Q: What does r2SCAN ΔSCF on r2SCAN+rVV10 geometries give for an O atom (bonded to Si and Ti of the surface) of reacted O2 (split into 2 × O (on Si and Ti)) on pristine C54 TiSi2(001) (adsorbed at a surface density of 0.64 × 10¹⁴ per cm²) (remark: not checked against measurements; the thin slab distorts; the surface is metastable, as it has a lower form; other products may be lower)?
A: The XPS chemical shift of O 1s vs. O bonded to 2 H in H2O(g) (adsorbate-free surface work function added) is -6.03 eV, the initial-state O 1s binding energy shift (vs. O bound to 2 H in gaseous H2O, work function of the adsorbate-free surface added) is -0.66 eV and the final-state (FS) term of the O 1s CLS (ref. O bound to 2 H in H2O gas, adsorbate-free surface WF added) is -5.37 eV.

Q: What does r²SCAN give for a beryllium substitutional on germanium in zinc-blende GeSi (ordered approximant, net defect charge -2 e)?
A: The off-center displacement of Be is 0.00 angstrom.

Task: estimate the r2SCAN + transition-state theory with r2SCAN vibrations result for the Al adatom on fcc Al(311) (ideal truncation of the bulk crystal) (remark: this method missed its lab check; a lower path may exist; no saddle was resolved above the path's highest minimum; the saddle point is unconfirmed).
Answer: log10 D_defect (cm²/s) at 300 °C, ⊥ [0-11] -8.6, log10 of the surface mass-transport diffusion coefficient δD across [0-11] in cm³/s at 100 °C -23.4, log10 of the surface mass-transport diffusion coefficient δD across [0-11] in cm³/s at 300 °C -18.5 and log10 of the surface mass-transport diffusion coefficient δD across [0-11] in cm³/s at 400 °C -17.2

Q: What does RPBE ΔSCF on r2SCAN+rVV10 geometries give for an O atom (bonded to 3 W of the surface; one of 4 alike) of reacted RuO4 (split into Ru (on W) and 4 × O (on W)) on adsorbate-free W(110) (adsorbed at a surface density of 0.88 × 10¹⁴ per cm²) (remark: its lab check passed, but had no case like this; other products may be lower)?
A: The O 1s core-level binding energy (CLBE, Fermi-level reference, aligned to one measured peak) is 530.50 eV.

Q: What does transition-state theory on optB88-vdW//r2SCAN+rVV10 give for the reaction F* + MoOCl4 → MoOFCl4* (bound by one of its O in the place of that F) on amorphous Al2O3 with 7.2 F per nm² (1.11 nm² cell, gas at 10 Pa) (remark: r2SCAN+rVV10 missed its lab check on sticking probabilities; includes a rearrangement of the surface; one patch of a glass that a learned potential made; the product can fall back, so it assumes a further step that takes 1 s; the slab has a lower form; with estimated vibrations)?
A: The log10 of the site-normalized net reaction rate in s⁻¹ at 150 °C, with competing channels neglected is -7.1, the log10 of the site-normalized net reaction rate in s⁻¹ at 250 °C, with competing channels neglected is -7.8, the log10 of the site-normalized net reaction rate in s⁻¹ at 350 °C, with competing channels neglected is -8.9 and the log10 of the site-normalized net reaction rate in s⁻¹ at 450 °C, with competing channels neglected is -9.7.

Q: What does CCSD(T)//PBE0-D3(BJ) give for the gas-phase reaction Ge(OEt)2 → GeH(OEt) + MeCHO (remark: not checked against measurements)?
A: The enthalpy of reaction at 298 K is 170.1 kJ/mol.

Q: What does r2SCAN+rVV10 give for polar orthorhombic (Pca21) Hf0.5Zr0.5O2 with Sc on 6.25% of the cation sites and compensating vacancies on 1.56% of the O sites (clamped to the polar phase's (111) plane at 0% biaxial strain, in its own lowest orientation, one quasi-random Hf15Zr15Sc2O63 cell) (remark: not checked against measurements)?
A: The calculated bandgap energy (counting any defect levels) is 3.88 eV.

Q: What does r2SCAN-D4//ωB97X-D3(BJ) give for the gas-phase dissociative electron attachment e⁻ + ZnEtI → ZnEt + I⁻ (remark: not checked against measurements)?
A: The thermodynamic threshold (T = 0 K) is 0.41 eV.

Task: estimate the PBE0-D3(BJ)//ωB97X-D3(BJ) result for the polar dissociation of an isolated CF3OCHF2 molecule to CHF2O⁻ and CF3⁺ by electron impact (parent molecule: difluoromethyl trifluoromethyl ether) (remark: not checked against measurements).
Answer: thermodynamic threshold (T = 0 K) 9.75 eV

Task: estimate the optB88-vdW//rev-vdW-DF2 result for MoH adsorbed on Mo(321) (remark: the same calculation in rev-vdW-DF2 missed its lab check).
Answer: E_form (ref. Mo(s), H2(g)) -0.16 eV

Q: What does GGA-PBEsol give for rock-salt MgO with 4 Ba for Mg in 16 formula units (one quasi-random cell, stress-free, space group P1, pseudocubic axes a ≤ b ≤ c, single domain at 0 K and fixed strain) (remark: the same calculation in r2SCAN+rVV10 missed its lab check; the rock-salt cell is probably only metastable; the rock-salt cell is partly reconstructed; r2SCAN+rVV10 misses the rise in permittivity seen in real (Be,Mg)O films)?
A: The average static permittivity ⟨εs⟩ is 15.7, the static relative permittivity along the a axis is 17.1, the b-axis static k value is 13.8 and the static relative permittivity along the c axis is 16.2.

Q: What does transition-state theory on optB88-vdW//r2SCAN+rVV10 give for the reaction N-H* + HfCl4 → N-HfCl3* + HCl at a full inhibitor layer of HCOOH (bound by HCOOH + NH2* → CHO2* + NH3; 4.3 per nm²) on amorphous Si3N4 with 4.3 NH2 and 4.3 NH per nm² (1.16 nm² cell, gas at 10 Pa) (remark: not checked against measurements; its edge-sharing tetrahedra may be unusually reactive; one patch of a glass that a learned potential made; the slab has a lower form; with estimated vibrations)?
A: The Arrhenius activation energy at 250 °C, relative to the adsorbed state is 1.71 eV, the log10 of the rate constant from the adsorbed state in s⁻¹ at 250 °C is -3.3 and the decadic logarithm of the reaction probability per incident molecule at 250 °C is -5.2.

Task: estimate the HSE06 on r2SCAN geometries result for an In atom (bonded to 4 O and 1 H; to 4 O without the defect; 2.02 Å from the defect) at an O vacancy holding one H (charge +1; as H on metal; the missing O was bonded to 2 In and 2 Zn; nearest metals Zn at 1.9 Å, In at 2.0 Å, In at 2.2 Å, Zn at 2.4 Å and Zn at 3.0 Å) in amorphous mixed oxide of indium, gallium and zinc in the atomic proportions 5:1:6 (remark: such values missed their lab check, which had only other elements; a learned potential made the glass).
Answer: ¹¹⁵In quadrupole coupling C_Q (eQV_zz/h) 219 MHz

Task: estimate the DD-r2SCAN result for the complex formed by a missing nitrogen atom and a missing gallium atom in wurtzite GaN (P6_3mc) (μ_tot(q = 0) = 0 μB, μ_tot(q = -1) = 1 μB) (remark: a lower electronic state was found; such barriers missed their lab check, and real ones can be far lower).
Answer: nonradiative electron capture barrier in the Marcus approximation, charge state 0 before capture 0.02 eV and Marcus barrier for valence-band hole capture by the -1 charge state 0.00 eV

Q: What does HSE06-D3(BJ)//r2SCAN+rVV10 give for the etch step (*Si)SiH2Cl + HF(g) + H2O(g) → *SiH + H2O(g) + SiH2ClF(g) (HF breaking the last Si-Si back bond, with H2O as the proton's relay) on (111)-oriented silicon in which every top surface atom carries one H atom (A_cell = 1.15 nm²) (remark: r2SCAN+rVV10 missed its lab check on barriers)?
A: The activation energy Ea with respect to the adsorbed reactant state is 1.17 eV, the E(TS) − E(separated reactants) is 0.48 eV, the reverse barrier height measured from the adsorbed product state is 1.75 eV and the overall energy barrier (largest increase from any state to a subsequent one, including desorption) is 1.19 eV.

Q: What does GGA-PBEsol give for polar orthorhombic (Pca21) HfO2 with Y on 6.25% of the cation sites and Nb on 6.25% of the cation sites ((001) film, 0% biaxial strain, Hf28Y2Nb2O64 SQS cell, single domain, axis 1 = long axis, axis 3 ∥ P (fluorite reference)) (remark: not checked against measurements)?
A: The effective d33 of a film clamped by its substrate, along the film normal is -3.67 pm/V.

Task: estimate the harmonic transition-state theory on r2SCAN+rVV10//rev-vdW-DF2 result for the reaction CH3CCHCCH2* → CH3CCHCCH* + H* on Al/Co-terminated CoAl(110) (remark: the same calculation in rev-vdW-DF2 missed its lab check on barriers; the slab's lower magnetic state isn't used).
Answer: log10(kf/s⁻¹) at 200 °C 12.9, log10(kf/s⁻¹) at 300 °C 12.9, log10(kf/s⁻¹) at 400 °C 13.0 and log10 kb (s⁻¹ per site, unit coverages) at 300 °C 4.2

Q: What does CCSD(T)//ωB97X-D3(BJ) give for the gas-phase dissociative ionization e⁻ + BMe2(OAc) → BMe2⁺ + OAc + 2 e⁻ (remark: not checked against measurements)?
A: The thermodynamic threshold (T = 0 K) is 11.85 eV.

Task: estimate the LDA result for antipolar orthorhombic (Pbca) ZrO2 with Be on 6.25% of the cation sites and compensating vacancies on 3.12% of the O sites (stress-free, one quasi-random Zr30Be2O62 cell) (remark: not checked against measurements).
Answer: total energy difference with respect to the polar Pca2_1 polymorph -0.9 meV per formula unit

Q: What does rev-vdW-DF2 give for the reaction Mo(C6H6)2* → Mo(cyclo[CCHCHCHCHCH])(C6H6)* + H* on Si-terminated tetragonal MoSi2(112) precovered with 15.7 Si per nm² (slab cell with a surface area of 1.65 nm²) (remark: this method missed its lab check on clean surfaces' barriers; the surface itself rearranges; the layer rearranges into a lower form than its reference; the search may have missed a lower arrangement of the layer; the layer is metastable; the barrier may be too low, as DFT didn't follow the whole path; no saddle, as the path falls straight to the products; the top lies below the separated reactants or products)?
A: The activation energy along the proposed path, from the adsorbed reactant is -0.06 eV and the highest energy on the proposed pathway, relative to the vapor-phase reactant is -1.15 eV.

Task: estimate the scalar-relativistic r2SCAN result for the silicon–nickel neutral-atom pair in isolation (lowest-energy electronic state found).
Answer: ΔE from the lowest to the next-lowest electronic configuration found at R = 1.6 Å 0.57 eV and ΔE from the lowest to the next-lowest electronic configuration found at R = 1.8 Å 0.67 eV

Task: estimate the ωB97X-D3(BJ) result for the reactant complex of the gas-phase ligand exchange NbI5 + AlCl3 → NbClI4 + AlCl2I (singlet).
Answer: entropy difference ΔS vs. free reactants (298 K, 1 bar) -161.9 J/(mol K) and Hirshfeld charge of the first reactant fragment 0.39 e

Task: estimate the RPBE result for Ti in the Σ5 (001) twist grain boundary of FCC Rh (one solute per 0.72 nm² of boundary area) (remark: only its sign in r2SCAN was checked against measurements).
Answer: Rice-Wang embrittlement energy per solute atom, signed negative for embrittlers and positive for cohesion enhancers, solute at its lowest-energy site on either fracture surface -0.18 eV

Q: What does r2SCAN on r2SCAN+rVV10 geometries give for an O atom (bonded to Mo) of intact adsorbed MoO2Cl2 on clean RuAl(110) (adsorbed at a surface density of 1.00 × 10¹⁴ per cm²) (remark: partly dissociated, with a bond stretched by over 18%; at best metastable, as a reacted form is lower)?
A: The ground-state q_Bader(O) is -0.78 e, the atoms-in-molecules (AIM) charge on O with the core vacancy present and its charge counted is -0.58 e and the number of electrons gained by the adsorbate on core-hole formation from Bader analysis, which overestimates the charge transfer is 0.92.